Simulation summary

LaHfSbO6(11-20) slab in P312, slab thickness = 10.8 Å | HSE06 | calculated VBM–CBM gap: 4.48 eV
Ta2Ru5Al3 in P-1 | vdW-DF-C09 | DOS within ~0.4 eV of EF: 0.400 states/eV per atom
HfTiTa2Ge2 in I4mm | r2SCAN+SOC (remark: doubtful: it includes the strain energy of another functional's geometry) | E_form: -0.56 eV/atom
Ti4W in P21/m | r2SCAN+SOC (remark: doubtful: it includes the strain energy of another functional's geometry) | E_form: 0.06 eV/atom
Ta2V2Cr3W5Mo4 in I-42m | vdW-DF-cx (remark: doubtful: it includes the strain energy of another functional's geometry) | E_mix (ref. TaVW4Mo2 and TaVCr4Mo2, both P-4m2): 39.69 meV/atom
Zr5Mo in P4/mmm | HSE03 | DOS within ~0.4 eV of EF: 1.278 states/eV per atom
PdSi3P2 in P1, point defect In(Si) (site 6 of 6), site fraction 1/18 | HSE06 (remark: doubtful: it includes the strain energy of another functional's geometry) | substitutional energy: 1.26 eV
UIr3 in Pm-3m, (111) surface, 4.6 Å film | HSE06 (remark: doubtful: it includes the strain energy of another functional's geometry) | surface formation energy: 2.38 J m⁻²
SnGe2SiSe8 in P-4, neutral point defect V(Si), 48-atom supercell, referenced to the pure elements | TM (remark: doubtful: it includes the strain energy of another functional's geometry) | formation enthalpy: 3.75 eV
MoFe4Pt in F-43m, point defect Pb(Mo), site fraction 1/4 | r²SCAN (remark: doubtful) | substitutional energy: 1.19 eV
CoCu3Al in I4mm | HSE06 | DOS within ~0.2 eV of EF: 0.265 states/eV per atom | spin polarization ratio near the Fermi energy: -19.64 % | largest local spin magnetic moment μ_spin: 2.199 Bohr magnetons
NaC(010) slab in Immm, slab thickness = 8.1 Å | HSE12 | ionization potential: 6.28 eV